DFT results

monoclinic Ca2ZrO3 [Pm] / r²SCAN / theoretical density 4.27 g cm⁻³ / energy above the lowest-energy combination of other phases 49 meV atom⁻¹ / total density of states (TDOS) at EF 0.10 per eV per atom
Ti2CuSn [I4/mmm] / r²SCAN / theoretical density 6.92 g cm⁻³ / energy above the lowest-energy combination of other phases 26 meV atom⁻¹ / cohesive energy (E_coh) 4.42 eV atom⁻¹ / total density of states (TDOS) at EF 0.29 per eV per atom
tetragonal ordered Cd0.25Zn0.75O [I-42m] / r²SCAN / theoretical density 6.05 g cm⁻³ / energy above the lowest-energy combination of other phases 42 meV atom⁻¹ / cohesive energy (E_coh) 3.61 eV atom⁻¹
trigonal LaMnSnO5 [P31m] / r²SCAN+U / theoretical density 6.25 g cm⁻³
tetragonal SrLaAlO4 [I4mm], non-spin-polarized / r²SCAN / theoretical density 5.94 g cm⁻³ / cohesive energy (E_coh) 6.40 eV atom⁻¹ [observed: SrLaAlO4 (tetragonal, I4/mmm): density = 5.93 g/cm³]
tetragonal Li2AgAsS4 [I-4] / r²SCAN / theoretical density 3.16 g cm⁻³ / energy above the lowest-energy combination of other phases 13 meV atom⁻¹ / cohesive energy (E_coh) 3.27 eV atom⁻¹
MgZrAs2Se6 [R3] / r²SCAN+rVV10 / theoretical density 4.90 g cm⁻³ / energy above the lowest-energy combination of other phases 144 meV atom⁻¹ / cohesive energy (E_coh) 3.71 eV atom⁻¹
triclinic BaHgGe2O6 [P-1] / r²SCAN / theoretical density 5.98 g cm⁻³ / energy above the lowest-energy combination of other phases 5 meV atom⁻¹ / cohesive energy (E_coh) 4.62 eV atom⁻¹